Calculated properties

We ran DFT (PBEsol) on the neutral Vac(Cd) defect (site 1 of 3) in Cd₃HgZn₄S₈ [Pm, no. 6] (32-atom supercell, referenced to the pure elements) and found that its formation energy is 3.56 eV. When a neutral Nb vacancy (site 3 of 5) in Nb14ZnSn [P4/mmm] (32-atom cell, from the pure elements) is calculated with r2SCAN+D3(BJ)-ATM, the formation energy is 1.74 eV. When the Ni(Sn) defect in chalcopyrite CdSnP₂ [I4̄2d, no. 122] (1 out of 8) is calculated with DFT-LDA, the ΔE_sub is 1.28 eV. We ran MACE-MPA-0 (machine-learned potential) on a neutral Al vacancy (next to 4 Al, 4 Ni and 4 Ti) in Ti2TaNi2Al5 [P4/mbm] (40-atom cell, from the pure elements) and found that its formation energy is 1.24 eV. When the Cl(S) defect (site 1 of 3) in La₃CrAlS₇ [P6₃, no. 173] (1 out of 14) is calculated with r2SCAN meta-GGA, the cell length a is 10.38 angstrom, the lattice constant c is 5.930 angstrom, the d_avg (doped site to nearest atom) is 2.247 angstrom and the volume change per atom is 0.472 %. When RhZn₂Ga [P6₃/mmc, no. 194] is calculated with DFT-LDA (remark: doubtful: it includes the strain energy of another functional's geometry), the formation energy is -0.33 eV per atom. We ran DFT (PBEsol) on SnGe3STeSe2 [Pm] and found that its bulk modulus K is 46 GPa. We ran PBEsol+DMFT on the (10-10) surface of Mg3Ir2RhGa3 [P-62m] (6.3 Å film) and found that its largest long-lived d-shell local moment in the paramagnetic state is 0.048 Bohr magnetons, its instantaneous d-shell moment (maximum over sites) is 1.097 Bohr magnetons and its mass enhancement m*/m is 1.013. When Sr₂SiO₄ [I4/mmm, no. 139] is calculated with rSCAN (remark: doubtful), the harmonic mean of the directional hole effective masses is 1.117 m0. When Fe₄CoPt₃(100) [I4/mmm, no. 139] (3.8 Å thick film) is calculated with HSE06 hybrid DFT (remark: doubtful: the cells may be in different spin or electronic states, so their differences needn't come from the stated change), the electronic density of states near the Fermi level (within about 0.2 eV) is 0.249 states/eV per atom, the spin polarization around the Fermi energy is 9.16 % and the highest spin magnetic moment among all atomic sites is 3.577 Bohr magnetons. When OsSbTe [P2₁/c, no. 14] is calculated with r2SCAN meta-GGA (remark: doubtful: two programs disagree under PBEsol), the formation energy is -0.16 eV per atom. When the Te(I) defect in PoSbI [C2/m, no. 12] (1 out of 12) is calculated with HSE06+D3(BJ), the calculated largest gap near EF is 0.580 eV and the calculated occupied-unoccupied gap is 0.000 eV. We ran HSE12s on Cs2TlMnCl6 [Fm-3m] and found that its calculated VBM–CBM gap is 0.00 eV. When RuIr₃(111) [Pm3̄m, no. 221] (6.6 Å thick film) is calculated with r2SCAN meta-GGA, the mean nearest-neighbour (NN) spacing is 2.645 angstrom, the film thickness (nucleus to nucleus) is 4.311 angstrom and the shortest interatomic distance is 2.638 angstrom. We ran HSE06 hybrid DFT on Hf₂PdCu₂ [P4/mbm, no. 127] and found that its calculated VBM–CBM gap is 0.00 eV. When a (101̄0) surface slab of Zr₃Ir₂PdAl₃ (thickness ≈ 12 Å, indices referred to the ordered cell) is calculated with HSE06 hybrid DFT, the electron work function is 3.99 eV. We ran DFT (PBEsol) on the In(Mg) defect in MgMoRh₂ [P4/mmm, no. 123] (1 out of 8) and found that its ΔE_sub is -0.28 eV. We ran DFT-LDA on Zn substituting for In (next to 3 As and 1 P) in In4Ga3P3As4 [Cm] (1 in 12) (remark: doubtful: it includes the strain energy of another functional's geometry) and found that its ΔE_sub is 0.26 eV. When the Lu(U) defect in URuSi [Pnma, no. 62] (1 out of 8) is calculated with HSE06 hybrid DFT (remark: doubtful: it includes the strain energy of another functional's geometry), the ΔE_sub is -4.82 eV. When the (11-20) surface of KBiSSe [R3m] (6.2 Å film) is calculated with r2SCAN meta-GGA, the surface energy γ is 0.50 J/m2. We ran r2SCAN+D3(BJ) on SnAsSe₃ [P6₃mc, no. 186] and found that its cell length a is 3.853 angstrom, its lattice constant c is 19.00 angstrom, its D_calc is 5.855 g/cm3, its mean nearest-neighbour (NN) spacing is 2.703 angstrom and its mean layer spacing is 9.499 angstrom. We ran r2SCAN meta-GGA on the Hf(Ti) defect in Ag₄TiTe₄ [I4̄2m, no. 121] (1 out of 4) and found that its ΔE_sub is -0.36 eV. When Ta2NbW3Mo6 [Immm] is calculated with PET-OMat-S (machine-learned potential), the VRH shear modulus G is 103.9 GPa, the Hill Young's modulus EH is 273.5 GPa, the Poisson's ratio νH in the Hill approximation is 0.316, the polycrystalline P-wave velocity is 5.379 km s⁻¹, the transverse sound velocity vt of the polycrystalline aggregate is 2.788 km s⁻¹ and the θD from elastic constants is 365.8 K. When Si substituting for In (8-fold site) in Ca3Zn8In3 [C2/m] (1 in 6) is calculated with PET-MAD-S 1.6 (machine-learned potential), the ΔE_sub is 0.57 eV. We ran r2SCAN meta-GGA on YHOSe(110) [P2₁/m, no. 11] (12.5 Å thick film) and found that its E_vac − E_VBM is 3.92 eV. We ran DFT (PBEsol) on Ba₂NiGe [R3m, no. 160] and found that its c13 is 2.89 GPa, its c33 is 22.16 GPa, its c44 is 1.41 GPa and its Poisson's ratio νH in the Hill approximation is 0.344. When a (110) film of RhPtPd2Ga2 (about 7 Å thick (on the ordered crystal's own axes), with Al for the outermost Ga) is calculated with r2SCAN meta-GGA, the electronic density of states near the Fermi level (within about 0.2 eV) is 0.529 states/eV per atom. When Sb substituting for Se in KBiSeTe [R3m] (1 in 7) is calculated with HSE06 hybrid DFT, the calculated largest gap near EF is 1.131 eV, the calculated occupied-unoccupied gap is 0.000 eV, the total spin magnetic moment of the cell is 1 Bohr magnetons and the highest spin magnetic moment among all atomic sites is 0.311 Bohr magnetons. When Ta₂MoN₃ [P6̄m2, no. 187] is calculated with PBEsol+DMFT, the largest long-lived d-shell local moment in the paramagnetic state is 0.111 Bohr magnetons and the instantaneous d-shell moment (maximum over sites) is 1.674 Bohr magnetons. When a (101) film of CaCu4Zn2 (about 8 Å thick (on the ordered crystal's own axes), with Ag for the outermost Cu) is calculated with HSE06 hybrid DFT, the calculated VBM–CBM gap is 0.00 eV. We ran r2SCAN meta-GGA on a sheet of TaTe2 [P-6m2] (1 layer) and found that its electron work function is 5.01 eV. We ran r2SCAN+SOC on the neutral S(Sn) defect (site 1 of 4) in Sn₄S₃Se₂Te₃ [P3m1, no. 156] (36-atom supercell, referenced to the pure elements) (remark: doubtful: it includes the strain energy of another functional's geometry) and found that its formation energy is 1.34 eV.